{"compound": "alpha-cristobalite SiO2 (101) surface bearing 4.9 F per square nanometre", "system": "ligand transfer F* + Al(CH3)3 → CH3* + AlF(CH3)2, which hands CH3 to a top Si atom (originally bonded to 3 O and 1 F), A = 1.63 nm² per surface cell", "method": "r2SCAN+rVV10", "remark": "this method missed its lab check on barriers; a higher saddle may lie on the way", "intrinsic activation energy (relative to the adsorbed reactant) [eV]": 0.59, "E_TS relative to the separated reactants [eV]": 0.11, "reverse barrier from the adsorbed products [eV]": 1.54, "overall activation energy with desorption included, taken as the largest climb from any state to a later one [eV]": 0.69}
{"compound": "amorphous Al2O3 with 7.2 OH per nm²", "system": "reaction [C2H3O2]* + Ru(EtCp)2 → EtCp* + [C2H3O2]Ru(EtCp)* (Ru(EtCp)2 = bis(ethylcyclopentadienyl)ruthenium) at a full inhibitor layer of acetic acid (bound by AcOH + OH* → C2H3O2* + H2O; 5.4 per nm²), 1.11 nm² cell", "method": "optB88-vdW//r2SCAN+rVV10", "remark": "not checked against measurements; crowded by its periodic images; from a constrained structure, not a true saddle; one patch of a glass that a learned potential made; the reference layer relaxed to a lower form; the slab has a lower form", "E_a from the adsorbed state [eV]": 5.13}
{"compound": "2×1-reconstructed Si(001), otherwise H-terminated", "system": "reaction H2O(g) → OH* + H* (dissociative adsorption) at the two atoms of one dimer (bare Ge and bare Ge), lateral cell area of 2.36 nm²", "method": "ωB97M-V//r2SCAN+rVV10 with a CCSD(T) cluster correction", "remark": "r2SCAN+rVV10 missed its lab check on barriers", "activation barrier from the adsorbed state [eV]": 0.81, "TS energy vs. separated reactants [eV]": 0.25, "ΔE‡_rev [eV]": 1.73}
{"compound": "otherwise H-saturated Si(001)(2×1) containing rebonded SB steps", "system": "reaction SiH2I2(g) → SiH2I* + I* (dissociative adsorption) at two neighbouring rebonded atoms at a step's foot (bare Si and bare Si), lateral cell area of 4.73 nm²", "method": "RPBE//r2SCAN+rVV10", "remark": "r2SCAN+rVV10 missed its lab check on barriers", "activation barrier from the adsorbed state [eV]": 0.21, "TS energy vs. separated reactants [eV]": 0.16, "ΔE‡_rev [eV]": 2.06}
{"compound": "beta-Si3N4 (0001) surface, 6.0 NH2/nm² + 6.0 NH/nm²", "system": "reaction N-H* + N-SiCl3* → (N)2SiCl2* + HCl (later ligand exchange; following N-H* + SiCl4 → N-SiCl3* + HCl; the grafted Si is bonded to one NH of the surface), lateral cell area of 1.50 nm²", "method": "RPBE//r2SCAN+rVV10", "remark": "r2SCAN+rVV10 missed its lab check on barriers", "E_a [eV]": 2.53, "reverse barrier from the adsorbed products [eV]": 1.71}
{"compound": "hydrogenated amorphous silicon carbonitride (a-SiCN:H, 39 at.% H, Si36N22C28H54 cell)", "system": "reaction Si-CH3 + NH3 → Si-NH2 + CH4 of one molecule with one Si-CH3 bond, attack at the Si of one SiN2C2 unit, 1.87 Å bond taken as typical, leaving C attached to 3 H and 1 Si at 107°, 111° and 115° to this bond", "method": "PBE0-D3(BJ) on r2SCAN+rVV10 geometries", "remark": "barely checked against measurements; the glass is a bond-switching model; other bonds change too; probably about 0.2 eV too low, to judge by coupled cluster on molecules; includes the molecule's move from another atom, where it may react more easily", "activation energy E_a from the lowest-energy pre-reaction state at the bond [eV]": 1.48}
{"compound": "clean monoclinic ZrO2(-111) surface", "system": "ligand transfer O* + SF4 → O-SF3* + F*, which hands F to a top Zr atom (originally bonded to 6 O), A = 1.33 nm² per surface cell", "method": "r2SCAN+rVV10", "remark": "not checked against measurements; no saddle was found; the barrier from the intact adsorbed state is unknown", "barrier height measured from the initial state of the reaction path [eV]": 0.00}
{"compound": "otherwise H-terminated 4H-SiC(0001) with bilayer steps", "system": "reaction F* + H* → HF(g) (recombinative desorption) at an atom of a step's edge and the lower terrace's nearest (C-F and Si-H), lateral cell area of 2.62 nm²", "method": "rev-vdW-DF2//r2SCAN+rVV10", "remark": "r2SCAN+rVV10 missed its lab check on barriers", "E_a [eV]": 2.41, "reverse barrier from the adsorbed products [eV]": 0.52}
{"compound": "Mo(110), with half a layer of O in threefold hollows (2×1)", "system": "etch step HBr(g) → Br (on 3 Mo) + H (on 1 O) (HBr splitting its H-Br bond, starting over Mo and O), A = 1.12 nm² per surface cell", "method": "r2SCAN+rVV10", "remark": "not checked against measurements; no saddle was found; the barrier from the intact adsorbed state is unknown", "barrier height measured from the initial state of the reaction path [eV]": 0.00}
{"compound": "amorphous HfO2 with 6.7 OH per nm²", "system": "reaction [C2H5O]* + MoCl5 → Cl* + [C2H5O]MoCl4 at a full inhibitor layer of ethanol (bound by EtOH + OH* → C2H5O* + H2O; 5.9 per nm²), 1.19 nm² cell", "method": "HSE06-D3(BJ)//r2SCAN+rVV10", "remark": "not checked against measurements; an unconfirmed saddle; its electronic state is in doubt; one patch of a glass that a learned potential made", "E_a from the adsorbed state [eV]": 1.10}